Simulation summary

HSE06 gives AgIn3Te5 [P1] a calculated least direct gap of 1.29 eV, a density of 5.67 g/cm³ and an energy above competing phases of 1 meV/atom. Measurements on Ag0.5In1.5Te2.5 (alloy) find a smallest direct gap of 0.97 eV (298 K).
r2SCAN gives GdScPt2 [Pnma] a magnetic moment of 1.8 μB per atom.
PBE0 predicts that NaSm(CO3)2 [Pmc2_1] has a formation energy of -2.2 eV per atom.
r²SCAN+D4 gives SiH2Se [P2_1/c] a lattice energy of 79.5 kJ/mol.
r²SCAN+rVV10 predicts that Zr2I3Cl [P2_1/m] has a volume of 30 Å³ per atom.
r²SCAN+U+rVV10 predicts that MnH2F3(HF2) [C2] has a magnetic moment of 0.0 μB per atom.
r²SCAN+rVV10 predicts that RuIF5 [P-1] has a calculated least direct gap of 1.14 eV.
r²SCAN+rVV10 predicts that KFeSb2 [Pmma] has a magnetic moment of 0.0 μB per atom.
r²SCAN+U gives Cu2CrF9 [P-3c1] a magnetic moment of 0.0 μB per atom.
r2SCAN gives LiRhHg [I4mm] a volume of 15 Å³ per atom.
r²SCAN+U predicts that cesium tetrachloromanganate(II) [I4/mmm] has a largest atomic moment of 4.49 μB, a magnetisation of 0.00 T and a lead of parallel spins over the best other order of -24 meV per magnetic atom. As measured, Cs2MnCl4 (I4/mmm) has an ordered moment of 4.9 μB (α (low-temperature, K2NiF4 type), for Mn, 4.2 K, neutron diffraction).
r2SCAN gives K13Fe4O17 [P-1] a density of 2.80 g/cm³, an energy above competing phases of 27 meV/atom and a cohesive energy of 3.86 eV/atom.
r²SCAN+rVV10 predicts that ilmenite-type NaMgCl3 has a density of 2.29 g/cm³, an energy above competing phases of 5 meV/atom and a cohesive energy of 3.57 eV/atom.
r2SCAN predicts that Y2Co9Ni6Cu2 [R-3m] has a volume of 13 Å³ per atom.
r²SCAN+rVV10 predicts that nickel dioxide [P6_3mc] has a shear modulus of 53 GPa and a Young's modulus of 133 GPa.
r²SCAN+U predicts that Ag2NiCl4 [Cmmm] has a volume of 23 Å³ per atom.
optB86b-vdW gives Sn3Br2Cl4 [Pnma] a magnetic moment of 0.0 μB per atom.
r2SCAN gives GdAu2 [P6_222] a volume of 22 Å³ per atom.
r2SCAN predicts that CoMnS2 [P-3m1] has a density of 4.68 g/cm³ and a cohesive energy of 4.18 eV/atom.
r2SCAN gives Y6NiZnSn [Immm] a formation energy of -0.4 eV per atom.
r²SCAN+rVV10 predicts that NaH2SO4(HSO4) [P1] has a density of 2.21 g/cm³, an energy above competing phases of 21 meV/atom and a cohesive energy of 4.08 eV/atom.
r2SCAN predicts that Ca2Tb3Si3 [P6_3/mcm] (NM calculation) has a formation energy of -0.7 eV per atom.
r²SCAN+rVV10 predicts that YFeBr [P-3m1] has a volume of 24 Å³ per atom.
PBEsol predicts that MgTi2Rh5Pd4 [Pmm2] (compare: mixture) has a volume in PBEsol of 14.17 Å³ per atom and a formation energy in PBEsol of -0.566 eV per atom.
r2SCAN gives cerium hexaboride [Pm-3m] a formation energy of -0.6 eV per atom. Experiment gives it a formation enthalpy of -81 kcal/mol (298 K).
HSEsol predicts that Cs2ThBr6 [Fm-3m] has a calculated band gap of 5.3 eV.
the Bethe-Salpeter equation (on r²SCAN's bands) gives vacancy-ordered double perovskite cesium hexachlorohafnate a binding energy of the lowest singlet exciton by the Bethe-Salpeter equation of 2.044 eV, a height of the first bright exciton above the lowest singlet of 389 meV, a total oscillator strength of the first bright exciton of 1.55 per nm³, a best-polarised oscillator strength of the first bright exciton of 1.6 per nm³ and a height of the lowest singlet exciton above the lowest triplet of 232.5 meV.
r2SCAN predicts that Y2Co3Al [R-3m] has a density of 6.30 g/cm³, an energy above competing phases of 39 meV/atom, a cohesive energy of 4.55 eV/atom and a states at Fermi level of 0.70 per eV per atom.
r²SCAN+U gives RbMnF4 [Pbam] a formation energy of -3.0 eV per atom.
r2SCAN predicts that Co2InSe3 [I-4m2] has a magnetic moment of 0.0 μB per atom.
r2SCAN gives Al2AsP [P-4m2] a volume of 22 Å³ per atom.
r²SCAN+U gives YBiCr2O8 [F222] a volume of 14 Å³ per atom.